| Formula | Case | Method | Remark | Reaction energy of ligand uptake [eV] |
|---|---|---|---|---|
| HfF4(100) | reaction Hf(acnac)2* + F* + Hacnac(g) → Hf(acnac)3* + HF(g) (acnac = 4-iminopent-2-en-2-olate) at a top Hf atom (originally bonded to 6 F), 1.52 nm² cell | RPBE//r2SCAN+rVV10 | not checked against measurements; a state may be metastable | 2.42 |
| fluorinated monoclinic HfO2(-111), with 18.3 F per nm² | reaction Hf* + N2H4(g) → Hf(N2H4)* at a top Hf atom (originally bonded to 6 F; already out on the surface, 6.3 Å from its lattice site), in a rebuilt form of the surface, 1.31 nm² cell | r2SCAN+rVV10 | not checked against measurements; the surface has many rebuilt forms, and lower ones may exist; the surface is metastable, as it has a lower form | -1.67 |
| five-coordinate site of α-AlF$_{3}$(01-12) | reaction Al* + NMe3(g) → Al(NMe3)* at a top Al atom (originally bonded to 5 F), 1.92 nm² surface cell | HSE06-D3(BJ)//r2SCAN+rVV10 | not checked against measurements | -1.71 |
| (-111) HfF$_{4}$ | reaction Hf* + F* + Hhfac(g) → Hf(hfac)* + HF(g) at a top Hf atom (originally bonded to 6 F), 1.78 nm² surface cell | ωB97M-V//r2SCAN+rVV10 | not checked against measurements | -0.64 |
| surface-fluorinated rutile-type SnO$_{2}$(110) with an areal F density of 9.3 nm⁻² | reaction Sn* + NMe3(g) → Sn(NMe3)* at a top Sn atom (originally bonded to 5 O and 1 F), 1.29 nm² surface cell | HSE06-D3(BJ)//r2SCAN+rVV10 | not checked against measurements; a state may be metastable; sensitive to the slab's thickness | -0.33 |
| fluorinated MgO(111), with 13.1 F per nm² | reaction Mg* + F* + HCl(g) → MgCl* + HF(g) at a top Mg atom (originally bonded to 3 O and 3 F), 1.22 nm² cell | RPBE//r2SCAN+rVV10 | not checked against measurements | 0.91 |
| (111) BaF$_{2}$ | reaction Ba(OCH3)* + F* + Si(CH3)3(OCH3)(g) → Ba(OCH3)2* + SiF(CH3)3(g) at a top Ba atom (originally bonded to 7 F), 1.48 nm² surface cell | HSE06-D3(BJ)//r2SCAN+rVV10 | not checked against measurements | 0.30 |
| Sc$_{2}$O$_{3}$ (bixbyite), (111) surface, no adsorbates | reaction Sc(hfac)* + Hhfac(g) → Sc(hfac)2* + H* (on O) at a top Sc atom (originally bonded to 5 O), 1.67 nm² surface cell | rev-vdW-DF2//r2SCAN+rVV10 | not checked against measurements; a state may be metastable | -1.76 |
| fluorine-passivated α-Al$_{2}$O$_{3}$(0001) with 10.2 fluorine atoms per nm² | reaction Al(acnac)* + F* + Hacnac(g) → Al(acnac)2* + HF(g) (acnac = 4-iminopent-2-en-2-olate) at a top Al atom (originally bonded to 3 F and 3 O), 1.37 nm² cell of a rebuilt version of the surface | RPBE//r2SCAN+rVV10 | not checked against measurements; the surface has many rebuilt forms, and lower ones may exist | 0.55 |
| ScF$_{3}$(100) at its fivefold site | reaction Sc* + NMe3(g) → Sc(NMe3)* at a top Sc atom (originally bonded to 5 F), 1.62 nm² surface cell | HSE06-D3(BJ)//r2SCAN+rVV10 | not checked against measurements; includes a rearrangement of the surface | -1.70 |
| ZnF$_{2}$(110) surface with one added formula unit of ZnF$_{2}$ | reaction Zn(OCH3)* + F* + CH3OH(g) → Zn(OCH3)2* + HF(g) at the added Zn atom (originally bonded to 5 F), 1.65 nm² surface cell | rev-vdW-DF2//r2SCAN+rVV10 | not checked against measurements | 0.11 |
| amorphous-state HfOF$_{2}$ | reaction Hf(C2H5)2* + F* + Zn(C2H5)2(g) → Hf(C2H5)3* + ZnF(C2H5)(g) at a top Hf atom (originally bonded to 6 F), 1.39 nm² surface cell | rev-vdW-DF2//r2SCAN+rVV10 | not checked against measurements; one site of one small amorphous model | 1.45 |
| (110) NiF$_{2}$ | reaction Ni* + PMe3(g) → Ni(PMe3)* at a top Ni atom (originally bonded to 5 F), 1.20 nm² surface cell | RPBE//r2SCAN+rVV10 | not checked against measurements | -1.09 |
| (10-10) LaCl$_{3}$ | reaction La(OH)* + Cl* + H2O(g) → La(OH)2* + HCl(g) at a top La atom (originally bonded to 8 Cl), 1.96 nm² surface cell | HSE06-D3(BJ)//r2SCAN+rVV10 | not checked against measurements | 0.43 |
| fluorinated bixbyite In2O3(111), with 3.4 F per nm² | reaction In(OCH3)* + F* + CH3OH(g) → In(OCH3)2* + HF(g) at a top In atom (originally bonded to 3 O and 3 F), 1.78 nm² cell | HSE06-D3(BJ)//r2SCAN+rVV10 | not checked against measurements | 0.08 |
| pristine β-Ga$_{2}$O$_{3}$(010) | reaction Ga(acnac)* + Hacnac(g) → Ga(acnac)2* + H* (on O) (acnac = 4-iminopent-2-en-2-olate) at a top Ga atom (originally bonded to 3 O), 1.37 nm² surface cell | r2SCAN+rVV10 | not checked against measurements; the surface is metastable, as it has a lower form | -2.09 |
| MnCl2(10-14) | reaction Mn* + PF3(g) → Mn(PF3)* at a top Mn atom (originally bonded to 5 Cl), 1.58 nm² cell | rev-vdW-DF2//r2SCAN+rVV10 | not checked against measurements | -0.32 |
| bare NiO(100) | reaction NiCl2(CO)* + CO(g) → NiCl2(CO)2* at a top Ni atom (originally bonded to 5 O), 1.38 nm² cell | rev-vdW-DF2//r2SCAN+rVV10 | not checked against measurements; a state may be metastable; another spin state is close in energy; electrons also move or pair | -1.05 |
| GaN(0001), with three Cl for every four top Ga atoms | reaction Ga* + Cl* + H2(g) → GaH* + HCl(g) at a top Ga atom (originally bonded to 3 N and 2 Cl), 1.05 nm² cell | rev-vdW-DF2//r2SCAN+rVV10 | not checked against measurements; the polar slab has an unscreened field | 0.86 |
| CdF2(111) | reaction Cd* + F* + SiI4(g) → CdI* + SiFI3(g) at a top Cd atom (originally bonded to 7 F), 1.50 nm² cell | HSE06-D3(BJ)//r2SCAN+rVV10 | not checked against measurements | -1.85 |
| (111) CaF$_{2}$ | reaction Ca(NMe2)* + F* + HNMe2(g) → Ca(NMe2)2* + HF(g) at a top Ca atom (originally bonded to 7 F), 1.52 nm² surface cell | rev-vdW-DF2//r2SCAN+rVV10 | not checked against measurements; a state may be metastable | 2.17 |
| (001) SnF$_{4}$ | reaction Sn* + N2H4(g) → Sn(N2H4)* at a top Sn atom (originally bonded to 6 F), 1.65 nm² surface cell | HSE06-D3(BJ)//r2SCAN+rVV10 | not checked against measurements | -1.50 |
| pristine (0001) facet of h-La$_{2}$O$_{3}$ | reaction La(acnac)2* + Hacnac(g) → La(acnac)3* + H* (on O) (acnac = 4-iminopent-2-en-2-olate) at a top La atom (originally bonded to 6 O), 1.20 nm² surface cell | r2SCAN+rVV10 | not checked against measurements; a state may be metastable; crowded by its periodic images | -1.41 |
| chlorinated monoclinic HfO2(-111), with 9.2 Cl per nm² | reaction Hf(SCH3)3* + Cl* + CH3SH(g) → Hf(SCH3)4* + HCl(g) at a top Hf atom (originally bonded to 4 O and 3 Cl), 1.31 nm² cell | HSE06-D3(BJ)//r2SCAN+rVV10 | not checked against measurements; includes the strain of a crowded layer; may include a rearrangement of the surface | 0.52 |